Si(110) slab with one H adsorbed on each Si atom of the top layer, reaction Si-H* + BCl3 → Si-BCl2* + HCl, 1.25 nm² cell, gas at 10 Pa by transition-state theory on ωB97M-V//r2SCAN+rVV10 (remark: r2SCAN+rVV10 missed its lab check on sticking probabilities; with estimated vibrations) => log10 of the rate constant of the reaction from the adsorbed state in s⁻¹ (250 °C) -9.7
amorphous SiO2 with 4.1 OH per nm², carrying the product of O-H* + RuCpEt(CO)2 → O-Ru(C5H5)(CO)2* + C2H6, reaction Ru(C5H5)(CO)2* + H2 → RuH(CO)2* + CpH, 1.45 nm² cell by optB88-vdW//r2SCAN+rVV10 (remark: not checked against measurements; one patch of a glass that a learned potential made; the precursor's own reaction is doubtful; the slab has a lower form) => activation barrier (from the adsorbed state) 1.79 eV, transition-state energy (relative to the separated reactants) 1.68 eV, reaction energy (from the separated reactants to the separated products) 1.47 eV
In-Ga-Zn oxide (amorphous, 1:1:4 metal atomic ratio), O atom (bonded to 1 Ga and 2 Zn; 3.81 Å from the defect) at interstitial H (charge -1; as a hydroxyl; nearest metals Zn at 2.2 Å, Zn at 2.3 Å, In at 2.5 Å, Zn at 2.7 Å and Zn at 2.9 Å) by r²SCAN (remark: such values missed their lab check; a learned potential made the glass; metals trap two of the electrons, and in HSE06 such forms are almost never as stable as charge +1; includes a lasting rearrangement of the glass) => quadrupole coupling C_Q of ¹⁷O 5.12 MHz, field-gradient asymmetry η 0.52
a single Ag adatom on bare GaN(10-10) by r2SCAN+rVV10 (remark: this method missed its lab check on metal adatoms) => adsorption energy from the free atom (negative if bound) -1.700 eV
formation of the loosely bound complex SnCl(OH2)⁻ and a free Cl atom by DEA to SnCl2(OH2) in the gas phase by B2GP-PLYP-D3(BJ)//ωB97X-D3(BJ) (remark: not checked against measurements) => thermochemical threshold energy at 0 K 2.82 eV
a parallel bilayer of MoS2 in AbA BcB stacking, under a vertical pressure of 4 GPa, sites lettered from the bottom, anions in capitals by optB86b-vdW (remark: not checked against measurements) => electrostatic potential step (vacuum above minus below) -109.6 mV, interlayer shear mode of rigid layers 34.3 cm-1, interlayer breathing mode of rigid layers 58.1 cm-1, splitting of the top two valence bands at K 123 meV, mean electrostatic potential at the upper layer's atoms minus the lower's -105.9 mV
silver in Fm-3m, H interstitial migration, no tunneling, under 1 bar of H2, as if the solution stayed dilute and no compound formed by PBEsol + harmonic transition-state theory on rescaled r2SCAN geometries and vibrations (remark: the same calculation in r2SCAN missed its lab check on activation energies) => log10 of the permeability in atoms/(m s) (100 °C) 10.6, log10 of the permeability in atoms/(m s) (400 °C) 14.5, log10 of the permeability in atoms/(m s) (800 °C) 16.4
the gas-phase dissociation ZnCl2(py) → ZnCl(py) + Cl, py: pyridine by PBE0-D3(BJ)//ωB97X-D3(BJ) (remark: not checked against measurements) => bond dissociation energy at 0 K 4.69 eV
freestanding ZrO2 membrane with (101) faces and 5 cation layers, derived from the tetragonal P42/nmc polymorph, indexed on a 3.6 × 3.6 × 5.2 Å cell, with 4 HF taken up on each face per 45 Å² cell by PBEsol on r2SCAN+rVV10 geometries (remark: not checked against measurements) => surface energy (mean of both faces, relative to the crystal and free HF at 0 K) -0.91 J/m2, energy relative to the bulk monoclinic (P21/c) phase and free HF at 0 K -179.1 meV per cation, energy of the crystal that it was cut from relative to the bulk monoclinic (P21/c) phase 78.7 meV per cation, energy change from the bare film (per HF taken up, negative if favorable) -1.490 eV
amorphous InGaZnO4 (cooled at 270 K/ps), O atom (neighbours Ga at 1.93 Å (which has 4 O), Ga at 2.00 Å (6 O), In at 2.23 Å (5 O), In at 2.55 Å (5 O); 2.48 Å from the defect) at an O vacancy (charge 0; the missing O was bonded to 1 In, 1 Ga and 2 Zn; nearest metals Zn at 1.8 Å, Ga at 1.9 Å, In at 2.0 Å, Zn at 2.5 Å and Zn at 3.7 Å) by LAK on r2SCAN geometries (remark: such values missed their lab check; a learned potential made the glass; the sign means little, as η is near 1) => quadrupole coupling C_Q of ¹⁷O 3.52 MHz, field-gradient asymmetry η 0.99
single Mo adatom on fcc Co(100) by transition-state theory on r2SCAN+rVV10 with RPBE's prefactor (remark: this method missed its lab check on barriers; the prefactor is assumed, and may be tenfold off) => rate per path of exchange with a surface atom (25 °C) 1.4e-09 s⁻¹, rate per path of exchange with a surface atom (100 °C) 2.5e-05 s⁻¹, rate per path of exchange with a surface atom (250 °C) 1.8 s⁻¹, rate per path of exchange with a surface atom (400 °C) 880 s⁻¹
aqueous cleavage of the Si-O bond of Si(OCH3)2(CH2OC(O)(C(CH3)(=CH2)))-OCH3 by OH⁻, 3 further explicit waters, etchant at 1 mol/L, associative path by PBE0-D3(BJ)/SMD//B3LYP-D4 (remark: this method missed its lab check) => Gibbs energy barrier at 25 °C (largest rise from the reactants or any minimum reached first) 61.0 kJ/mol, log10 of the Eyring rate per bond in s⁻¹ (25 °C, 1 mol/L of etchant) 2.1